First-principles data

crystal	space group	theory	volume [Å³ per atom]
Ba2NbMoO6	Fm-3m	r²SCAN+U	13.9